Relaxed structures from a DFT study of the step Zr-O-H* + HfCl4 → Zr-O-HfCl3* + HCl (earlier: ZrCl4 binds at O-H and loses Cl as HCl, then H2O replaces the grafted group's Cl with OH, releasing HCl (three times)) on α-cristobalite SiO2(101) with 4.9 single silanols per nm²

They can include metastable forms, forms that only their symmetry keeps from distorting, and reference structures, such as a clean host or a free molecule. Many lattices were held, and may come from another functional. Learned potentials proposed many of the starting structures, and made any amorphous part.

A slab (18 H, 67 O, 32 Si and 1 Zr atoms), relaxed in r2SCAN+rVV10 with the first 40 atoms held:
118
Lattice="12.8567 0 0 -2.0524 12.6918 0 0 0 22" pbc="T T F"
H 7.08 2.814 4.75
H 3.353 5.987 4.75
H -0.375 9.16 4.75
H 8.755 12.333 4.75
H 1.73 0.184 5.224
H 10.859 3.357 5.224
H 7.132 6.53 5.224
H 3.405 9.703 5.224
O 5.86 1.102 6.082
Si 6.589 2.542 6.105
O 2.133 4.275 6.082
Si 2.862 5.715 6.105
O 11.262 7.448 6.082
Si -0.866 8.888 6.105
O 7.535 10.621 6.082
Si 8.264 12.061 6.105
O 9.267 0.518 6.524
O 5.539 3.691 6.524
O 1.812 6.864 6.524
O 10.941 10.037 6.524
Si 2.254 0.295 6.593
O 0 2.816 6.648
Si 11.383 3.467 6.593
O 9.129 5.989 6.648
Si 7.656 6.64 6.593
O 5.402 9.162 6.648
Si 3.929 9.813 6.593
O 1.675 12.335 6.648
O 2.383 1.84 7.04
O 11.512 5.013 7.04
O 7.785 8.186 7.04
O 4.058 11.358 7.04
Si 5.232 0.017 7.095
Si 1.505 3.19 7.095
Si 10.634 6.363 7.095
Si 6.907 9.536 7.095
O 7.806 2.577 7.164
O 4.078 5.75 7.164
O 0.351 8.923 7.164
O 9.481 12.096 7.164
Si 9.109 1.721 7.599
O 10.408 2.678 7.615
Si 5.377 4.892 7.603
O 6.68 5.848 7.614
Si 1.649 8.062 7.599
O 2.951 9.021 7.616
Si 10.78 11.238 7.6
O -0.773 12.193 7.615
O 5.243 0.66 8.578
O 1.544 3.839 8.57
O 10.64 7.009 8.575
O 6.923 10.158 8.586
O 8.945 1.134 9.098
O 5.185 4.313 9.098
O 1.444 7.457 9.081
O 10.577 10.662 9.092
Si 4.585 0.426 10.03
O 0.11 2.167 9.981
Si 0.885 3.59 10.016
O 9.201 5.378 10.033
Si 9.998 6.788 10.037
Si 6.293 9.915 10.047
O 1.772 11.691 10.019
O 5.472 8.525 10.061
O 3.584 1.629 10.405
O -0.143 4.788 10.351
O 8.997 8.004 10.393
O 5.289 11.145 10.391
Si 9.462 1.383 10.614
Si 5.69 4.523 10.624
Si 1.953 7.657 10.604
Si -1.751 10.867 10.61
O 7.155 3.878 10.833
O 3.419 7.021 10.816
O -0.29 10.209 10.792
O 10.919 0.751 10.882
O 9.567 2.948 10.966
O 5.824 6.087 10.998
O 2.099 9.228 10.954
O -1.598 12.434 10.974
O 5.781 0.449 11.134
Si 12.475 1.115 11.117
O 2.039 3.611 11.147
Si 8.685 4.297 11.128
O 11.182 6.788 11.138
Si 1.245 10.594 11.099
Si 4.947 7.435 11.153
O 7.454 9.956 11.168
Si 3.364 2.771 11.547
Si -0.367 5.912 11.5
Si 5.078 12.333 11.453
O 8.399 0.618 11.58
O 4.651 3.752 11.595
O 0.912 6.902 11.585
Si 8.801 9.128 11.552
O 10.062 10.135 11.597
O -0.148 1.779 12.587
O 8.809 4.894 12.629
O 5.202 7.993 12.646
O 1.491 11.186 12.575
H 0.76 1.744 12.924
O -0.698 5.197 12.923
O 4.765 11.664 12.945
O 3.028 2.127 12.989
H 9.692 5.113 12.951
O 8.657 8.488 13.028
H -0.368 4.302 13.055
H 4.605 8.593 13.144
H 7.872 7.954 13.193
H 5.297 10.9 13.209
H 3.725 1.631 13.477
Zr 2.693 11.39 14.108
O 4.988 0.679 14.271
H 5.761 1.248 14.279
O 3.852 9.715 14.296
H 3.612 9.11 15.005
O 1.616 11.034 15.658
H 1.04 11.208 16.398

A slab (18 H, 67 O, 32 Si and 1 Zr atoms), relaxed in rev-vdW-DF2 with the first 40 atoms held:
118
Lattice="12.8567 0 0 -2.0524 12.6918 0 0 0 22" pbc="T T F"
H 7.08 2.814 4.75
H 3.353 5.987 4.75
H -0.375 9.16 4.75
H 8.755 12.333 4.75
H 1.73 0.184 5.224
H 10.859 3.357 5.224
H 7.132 6.53 5.224
H 3.405 9.703 5.224
O 5.86 1.102 6.082
Si 6.589 2.542 6.105
O 2.133 4.275 6.082
Si 2.862 5.715 6.105
O 11.262 7.448 6.082
Si -0.866 8.888 6.105
O 7.535 10.621 6.082
Si 8.264 12.061 6.105
O 9.267 0.518 6.524
O 5.539 3.691 6.524
O 1.812 6.864 6.524
O 10.941 10.037 6.524
Si 2.254 0.295 6.593
O 0 2.816 6.648
Si 11.383 3.467 6.593
O 9.129 5.989 6.648
Si 7.656 6.64 6.593
O 5.402 9.162 6.648
Si 3.929 9.813 6.593
O 1.675 12.335 6.648
O 2.383 1.84 7.04
O 11.512 5.013 7.04
O 7.785 8.186 7.04
O 4.058 11.358 7.04
Si 5.232 0.017 7.095
Si 1.505 3.19 7.095
Si 10.634 6.363 7.095
Si 6.907 9.536 7.095
O 7.806 2.577 7.164
O 4.078 5.75 7.164
O 0.351 8.923 7.164
O 9.481 12.096 7.164
Si 9.111 1.716 7.62
O 10.418 2.679 7.648
Si 5.378 4.887 7.625
O 6.69 5.849 7.647
Si 1.65 8.057 7.621
O 2.961 9.022 7.649
Si 10.781 11.233 7.622
O -0.763 12.193 7.648
O 5.246 0.672 8.59
O 1.548 3.852 8.579
O 10.639 7.022 8.586
O 6.924 10.17 8.597
O 8.937 1.112 9.125
O 5.172 4.292 9.126
O 1.433 7.438 9.111
O 10.559 10.647 9.122
Si 4.575 0.431 10.048
O 0.117 2.153 9.998
Si 0.878 3.597 10.032
O 1.775 11.675 10.035
O 9.201 5.37 10.055
Si 9.987 6.799 10.058
O 5.471 8.514 10.082
Si 6.282 9.924 10.065
O 3.547 1.631 10.418
O -0.177 4.791 10.359
O 8.963 8.015 10.41
O 5.249 11.151 10.402
Si 9.48 1.36 10.647
Si 1.966 7.63 10.642
Si -1.741 10.843 10.645
Si 5.705 4.496 10.659
O 3.435 6.965 10.847
O -0.28 10.147 10.805
O 10.938 0.695 10.91
O 7.172 3.819 10.854
O 9.622 2.935 10.997
O 5.873 6.07 11.036
O 2.145 9.209 10.999
O -1.545 12.417 11.018
Si 1.257 10.571 11.128
O 5.768 0.482 11.175
Si 12.497 1.096 11.155
O 2.03 3.647 11.182
Si 8.703 4.275 11.164
O 11.174 6.824 11.174
Si 4.965 7.413 11.192
O 7.439 9.996 11.208
Si -0.387 5.908 11.536
Si 5.063 12.338 11.49
O 8.407 0.61 11.635
Si 3.347 2.771 11.585
O 0.918 6.884 11.646
Si 8.78 9.133 11.596
O 4.661 3.736 11.655
O 10.068 10.125 11.659
O -0.135 1.777 12.634
O 1.482 11.175 12.617
O 8.811 4.867 12.682
O 5.223 7.974 12.698
H 0.785 1.741 12.973
O 2.983 2.115 13.031
H 9.706 5.078 13.012
O -0.75 5.172 12.958
O 4.738 11.662 12.992
H -0.416 4.264 13.081
O 8.608 8.48 13.078
H 7.777 7.996 13.237
H 4.614 8.58 13.198
H 5.294 10.905 13.27
H 3.683 1.615 13.534
Zr 2.666 11.366 14.171
O 4.939 0.665 14.345
H 5.716 1.244 14.388
O 3.851 9.697 14.358
H 3.625 9.083 15.078
O 1.569 10.989 15.708
H 0.953 11.138 16.436

A slab (18 H, 67 O, 32 Si and 1 Zr atoms), relaxed in PBEsol with the first 40 atoms held:
118
Lattice="12.8567 0 0 -2.0524 12.6918 0 0 0 22" pbc="T T F"
H 7.08 2.814 4.75
H 3.353 5.987 4.75
H -0.375 9.16 4.75
H 8.755 12.333 4.75
H 1.73 0.184 5.224
H 10.859 3.357 5.224
H 7.132 6.53 5.224
H 3.405 9.703 5.224
O 5.86 1.102 6.082
Si 6.589 2.542 6.105
O 2.133 4.275 6.082
Si 2.862 5.715 6.105
O 11.262 7.448 6.082
Si -0.866 8.888 6.105
O 7.535 10.621 6.082
Si 8.264 12.061 6.105
O 9.267 0.518 6.524
O 5.539 3.691 6.524
O 1.812 6.864 6.524
O 10.941 10.037 6.524
Si 2.254 0.295 6.593
O 0 2.816 6.648
Si 11.383 3.467 6.593
O 9.129 5.989 6.648
Si 7.656 6.64 6.593
O 5.402 9.162 6.648
Si 3.929 9.813 6.593
O 1.675 12.335 6.648
O 2.383 1.84 7.04
O 11.512 5.013 7.04
O 7.785 8.186 7.04
O 4.058 11.358 7.04
Si 5.232 0.017 7.095
Si 1.505 3.19 7.095
Si 10.634 6.363 7.095
Si 6.907 9.536 7.095
O 7.806 2.577 7.164
O 4.078 5.75 7.164
O 0.351 8.923 7.164
O 9.481 12.096 7.164
Si 9.113 1.719 7.613
O 10.415 2.681 7.636
Si 5.381 4.891 7.621
O 6.687 5.851 7.634
Si 1.652 8.06 7.616
O 2.958 9.023 7.637
Si 10.783 11.237 7.616
O -0.764 12.193 7.636
O 5.238 0.654 8.592
O 1.553 3.846 8.576
O 10.635 7.008 8.587
O 6.906 10.156 8.599
O 8.962 1.125 9.123
O 5.197 4.318 9.131
O 1.444 7.455 9.109
O 10.571 10.675 9.124
O 0.112 2.163 9.99
Si 0.882 3.596 10.025
Si 4.582 0.438 10.057
O 9.164 5.401 10.068
Si 9.986 6.803 10.06
O 5.449 8.538 10.115
Si 6.281 9.928 10.075
O 1.774 11.692 10.083
O -0.166 4.794 10.341
O 3.567 1.645 10.414
O 8.995 8.039 10.409
O 5.271 11.166 10.426
Si 9.477 1.396 10.647
Si 1.947 7.646 10.647
Si 5.69 4.531 10.673
Si -1.755 10.88 10.651
O -0.297 10.195 10.837
O 7.153 3.872 10.918
O 3.415 7.002 10.877
O 10.934 0.76 10.959
O 9.591 2.97 10.979
O 2.103 9.22 11.012
O -1.574 12.447 11.034
O 5.835 6.099 11.06
O 5.783 0.5 11.165
Si 12.498 1.138 11.171
O 2.028 3.643 11.173
Si 8.691 4.311 11.186
O 11.172 6.805 11.171
Si 4.941 7.445 11.226
O 7.447 9.995 11.2
Si 1.24 10.587 11.16
Si -0.388 5.896 11.523
Si 5.076 12.363 11.492
O 8.409 0.641 11.629
Si 3.346 2.778 11.578
O 4.641 3.759 11.649
O 0.901 6.885 11.635
Si 8.789 9.148 11.592
O 10.059 10.157 11.658
O -0.085 1.837 12.629
O 8.867 4.882 12.7
O 5.205 7.993 12.729
O 1.478 11.159 12.658
H 0.855 1.819 12.923
O -0.745 5.142 12.933
O 2.975 2.119 13.016
H -0.43 4.221 13.019
H 9.784 5.083 12.978
O 4.742 11.726 13.005
O 8.616 8.503 13.072
H 7.777 8.03 13.225
H 4.632 8.648 13.224
H 5.245 10.934 13.293
H 3.671 1.591 13.516
Zr 2.703 11.395 14.151
O 4.874 0.698 14.292
O 3.939 9.757 14.306
H 5.63 1.303 14.352
H 3.757 9.169 15.059
O 1.711 10.975 15.732
H 1.118 11.068 16.487

A slab (3 Cl, 17 H, 1 Hf, 67 O, 32 Si and 1 Zr atoms), relaxed in r2SCAN+rVV10 with the first 40 atoms held:
121
Lattice="12.8567 0 0 -2.0524 12.6918 0 0 0 23" pbc="T T F"
H 7.08 2.814 4.75
H 3.353 5.987 4.75
H -0.375 9.16 4.75
H 8.755 12.333 4.75
H 1.73 0.184 5.224
H 10.859 3.357 5.224
H 7.132 6.53 5.224
H 3.405 9.703 5.224
O 5.86 1.102 6.082
Si 6.589 2.542 6.105
O 2.133 4.275 6.082
Si 2.862 5.715 6.105
O 11.262 7.448 6.082
Si -0.866 8.888 6.105
O 7.535 10.621 6.082
Si 8.264 12.061 6.105
O 9.266 0.518 6.524
O 5.539 3.691 6.524
O 1.812 6.864 6.524
O 10.942 10.037 6.524
Si 2.254 0.294 6.593
O 0 2.816 6.648
Si 11.383 3.467 6.593
O 9.129 5.989 6.648
Si 7.656 6.64 6.593
O 5.402 9.162 6.648
Si 3.929 9.813 6.593
O 1.675 12.335 6.648
O 2.383 1.84 7.04
O 11.512 5.013 7.04
O 7.785 8.186 7.04
O 4.058 11.358 7.04
Si 5.232 0.017 7.095
Si 1.505 3.19 7.095
Si 10.634 6.363 7.095
Si 6.907 9.536 7.095
O 7.806 2.577 7.164
O 4.078 5.75 7.164
O 0.351 8.923 7.164
O 9.48 12.096 7.164
Si 9.105 1.718 7.603
O 10.409 2.671 7.619
Si 5.379 4.895 7.607
O 6.683 5.847 7.616
Si 1.647 8.065 7.592
O 2.954 9.019 7.618
Si 10.778 11.237 7.599
O -0.774 12.192 7.616
O 5.27 0.663 8.579
O 1.507 3.812 8.589
O 10.656 7.003 8.575
O 6.976 10.167 8.578
O 8.901 1.133 9.1
O 5.189 4.349 9.117
O 1.419 7.462 9.069
O 10.572 10.638 9.081
O 1.767 11.658 9.922
Si 4.597 0.383 10.015
O 9.312 5.277 10.014
Si 10.049 6.722 10.041
O 5.587 8.432 9.966
Si 6.358 9.85 10.026
O 0.118 2.135 10.054
Si 0.894 3.555 10.062
O 3.609 1.577 10.43
O 8.996 7.891 10.418
O 5.295 11.031 10.367
O -0.121 4.749 10.455
Si 9.435 1.3 10.622
Si 5.708 4.516 10.645
Si 1.982 7.658 10.569
Si -1.752 10.828 10.598
O 3.45 7.007 10.697
O 10.896 0.652 10.804
O 7.189 3.899 10.812
O -0.281 10.174 10.76
O 2.136 9.229 10.931
O 9.541 2.85 11.046
Si 1.252 10.58 11.022
O -1.606 12.388 10.976
O 5.773 0.328 11.147
Si 12.431 1.05 11.135
Si 8.73 4.247 11.126
O 5.808 6.064 11.11
O 11.236 6.768 11.131
Si 4.958 7.437 11.082
O 2.084 3.565 11.154
O 7.495 9.882 11.169
Si 5.072 12.201 11.438
O 8.385 0.491 11.579
Si 3.402 2.73 11.565
O 4.7 3.694 11.601
Si -0.303 5.926 11.555
O 0.973 6.922 11.585
Si 8.835 9.038 11.559
O 10.083 10.063 11.58
O 5.065 8.283 12.469
O 1.518 11.241 12.476
O 12.51 1.628 12.641
O 8.869 4.913 12.604
O 4.719 11.433 12.892
H 0.504 1.925 12.983
O 3.083 2.098 13.015
H 9.754 4.923 12.992
O -0.542 5.257 13.011
O 8.717 8.402 13.037
H 5.089 10.534 12.984
H 8.351 7.516 13.115
H 4.612 7.935 13.254
H 3.774 1.667 13.548
H -0.293 5.804 13.769
Zr 2.709 11.378 14.005
O 4.901 0.566 14.588
Cl 3.21 6.579 14.605
O 3.534 9.694 14.59
Cl 0.001 7.867 14.965
H 5.345 1.126 15.228
O 1.33 10.528 15.358
H 0.373 10.633 15.37
Hf 2.237 8.564 15.515
Cl 2.694 8.509 17.791

A slab (3 Cl, 17 H, 1 Hf, 67 O, 32 Si and 1 Zr atoms), relaxed in rev-vdW-DF2 with the first 40 atoms held:
121
Lattice="12.8567 0 0 -2.0524 12.6918 0 0 0 23" pbc="T T F"
H 7.08 2.814 4.75
H 3.353 5.987 4.75
H -0.375 9.16 4.75
H 8.755 12.333 4.75
H 1.73 0.184 5.224
H 10.859 3.357 5.224
H 7.132 6.53 5.224
H 3.405 9.703 5.224
O 5.86 1.102 6.082
Si 6.589 2.542 6.105
O 2.133 4.275 6.082
Si 2.862 5.715 6.105
O 11.262 7.448 6.082
Si -0.866 8.888 6.105
O 7.535 10.621 6.082
Si 8.264 12.061 6.105
O 9.266 0.518 6.524
O 5.539 3.691 6.524
O 1.812 6.864 6.524
O 10.942 10.037 6.524
Si 2.254 0.294 6.593
O 0 2.816 6.648
Si 11.383 3.467 6.593
O 9.129 5.989 6.648
Si 7.656 6.64 6.593
O 5.402 9.162 6.648
Si 3.929 9.813 6.593
O 1.675 12.335 6.648
O 2.383 1.84 7.04
O 11.512 5.013 7.04
O 7.785 8.186 7.04
O 4.058 11.358 7.04
Si 5.232 0.017 7.095
Si 1.505 3.19 7.095
Si 10.634 6.363 7.095
Si 6.907 9.536 7.095
O 7.806 2.577 7.164
O 4.078 5.75 7.164
O 0.351 8.923 7.164
O 9.48 12.096 7.164
Si 9.107 1.713 7.626
Si 5.38 4.89 7.63
O 6.692 5.849 7.648
Si 1.648 8.059 7.614
O 2.962 9.019 7.65
Si 10.78 11.232 7.62
O -0.764 12.193 7.647
O 10.419 2.673 7.65
O 5.266 0.674 8.592
O 1.503 3.827 8.599
O 10.66 7.02 8.582
O 6.978 10.175 8.591
O 8.896 1.119 9.132
O 5.181 4.33 9.148
O 1.401 7.442 9.096
O 10.558 10.618 9.108
O 1.762 11.649 9.947
Si 4.582 0.394 10.037
O 9.309 5.271 10.024
O 5.575 8.43 9.993
Si 6.346 9.863 10.048
O 0.12 2.123 10.076
Si 0.88 3.567 10.08
Si 10.037 6.735 10.053
O 3.57 1.588 10.445
O 8.958 7.9 10.421
O 5.263 11.047 10.376
O -0.165 4.754 10.47
Si 1.988 7.632 10.602
Si -1.745 10.802 10.632
Si 9.449 1.284 10.663
Si 5.718 4.497 10.685
O 3.457 6.948 10.719
O 10.911 0.609 10.846
O -0.273 10.114 10.786
O 7.202 3.855 10.85
O 2.177 9.212 10.964
O -1.558 12.37 11.011
O 9.588 2.844 11.092
Si 4.962 7.422 11.122
Si 1.263 10.557 11.058
O 5.757 0.366 11.189
Si 12.454 1.031 11.179
O 2.073 3.613 11.187
Si 8.749 4.239 11.164
O 5.848 6.055 11.154
O 11.221 6.81 11.163
O 7.477 9.914 11.214
Si 5.052 12.208 11.479
O 8.387 0.489 11.639
Si 3.378 2.738 11.604
Si -0.33 5.93 11.594
O 0.975 6.91 11.644
Si 8.811 9.033 11.598
O 10.08 10.054 11.637
O 4.704 3.685 11.664
O 5.042 8.271 12.524
O 1.515 11.221 12.526
O 8.895 4.928 12.647
O 12.541 1.612 12.698
O 4.682 11.423 12.935
H 0.561 1.858 13.047
H 9.791 4.905 13.039
H 5.066 10.516 13.029
O 3.022 2.096 13.057
O -0.605 5.25 13.054
H 8.422 7.423 13.117
O 8.67 8.364 13.073
H 4.63 7.87 13.321
H 3.713 1.659 13.607
H -0.34 5.791 13.826
Zr 2.679 11.371 14.084
O 4.84 0.573 14.658
Cl 3.282 6.594 14.747
O 3.54 9.728 14.735
Cl 0.023 7.78 15.113
H 5.27 1.131 15.324
O 1.271 10.496 15.403
H 0.3 10.563 15.373
Hf 2.247 8.561 15.645
Cl 2.678 8.538 17.932

A slab (3 Cl, 17 H, 1 Hf, 67 O, 32 Si and 1 Zr atoms), relaxed in PBEsol with the first 40 atoms held:
121
Lattice="12.8567 0 0 -2.0524 12.6918 0 0 0 23" pbc="T T F"
H 7.08 2.814 4.75
H 3.353 5.987 4.75
H -0.375 9.16 4.75
H 8.755 12.333 4.75
H 1.73 0.184 5.224
H 10.859 3.357 5.224
H 7.132 6.53 5.224
H 3.405 9.703 5.224
O 5.86 1.102 6.082
Si 6.589 2.542 6.105
O 2.133 4.275 6.082
Si 2.862 5.715 6.105
O 11.262 7.448 6.082
Si -0.866 8.888 6.105
O 7.535 10.621 6.082
Si 8.264 12.061 6.105
O 9.266 0.518 6.524
O 5.539 3.691 6.524
O 1.812 6.864 6.524
O 10.942 10.037 6.524
Si 2.254 0.294 6.593
O 0 2.816 6.648
Si 11.383 3.467 6.593
O 9.129 5.989 6.648
Si 7.656 6.64 6.593
O 5.402 9.162 6.648
Si 3.929 9.813 6.593
O 1.675 12.335 6.648
O 2.383 1.84 7.04
O 11.512 5.013 7.04
O 7.785 8.186 7.04
O 4.058 11.358 7.04
Si 5.232 0.017 7.095
Si 1.505 3.19 7.095
Si 10.634 6.363 7.095
Si 6.907 9.536 7.095
O 7.806 2.577 7.164
O 4.078 5.75 7.164
O 0.351 8.923 7.164
O 9.48 12.096 7.164
Si 9.109 1.717 7.622
O 10.417 2.674 7.638
Si 5.382 4.893 7.625
O 6.69 5.85 7.635
Si 1.649 8.062 7.605
O 2.959 9.02 7.638
Si 10.782 11.234 7.613
O -0.767 12.194 7.635
O 5.263 0.662 8.591
O 1.491 3.816 8.6
O 10.668 7.011 8.58
O 6.963 10.155 8.597
O 8.921 1.149 9.139
O 1.41 7.45 9.086
O 10.578 10.633 9.105
O 5.202 4.358 9.152
Si 4.587 0.402 10.039
O 9.295 5.281 10.014
Si 10.038 6.732 10.044
O 5.546 8.452 10.032
O 1.748 11.673 9.972
O 0.11 2.14 10.097
Si 0.883 3.569 10.088
Si 6.348 9.862 10.064
O 3.592 1.605 10.442
O 8.975 7.907 10.398
O 5.293 11.062 10.401
O -0.145 4.762 10.492
Si 1.976 7.656 10.594
Si 11.103 10.823 10.635
Si 9.441 1.325 10.677
Si 5.706 4.533 10.697
O 3.437 6.975 10.742
O -0.281 10.157 10.822
O 10.9 0.667 10.904
O 7.19 3.915 10.899
O 2.158 9.232 10.941
O -1.593 12.387 11.017
O 9.555 2.879 11.115
Si 1.259 10.577 11.076
O 5.765 0.374 11.179
Si 12.451 1.059 11.208
O 2.083 3.613 11.18
Si 8.74 4.283 11.18
O 5.811 6.082 11.181
O 11.212 6.795 11.158
Si 4.934 7.449 11.16
O 7.488 9.9 11.214
Si 5.06 12.23 11.483
O 8.379 0.524 11.639
Si 3.386 2.744 11.601
Si -0.326 5.946 11.596
O 0.957 6.945 11.633
Si 8.823 9.023 11.583
O 10.076 10.058 11.624
O 4.696 3.704 11.66
O 1.546 11.204 12.55
O 8.933 4.999 12.643
O 5.006 8.285 12.561
O -0.259 1.628 12.722
O 4.679 11.481 12.949
H 0.643 1.848 13.029
O 3.022 2.105 13.047
H 9.843 4.976 13.004
O 8.685 8.331 13.043
O -0.598 5.316 13.075
H 8.542 7.366 13.057
H 5.075 10.586 13.09
H 4.693 7.846 13.39
H 3.696 1.632 13.6
H -0.251 5.84 13.828
Zr 2.698 11.413 14.097
O 4.739 0.617 14.639
O 3.679 9.898 14.849
Cl 3.748 6.787 15.083
H 5.136 1.186 15.318
Cl 0.39 7.614 15.289
H 0.362 10.398 15.302
O 1.331 10.456 15.384
Hf 2.485 8.68 15.802
Cl 2.843 8.871 18.08
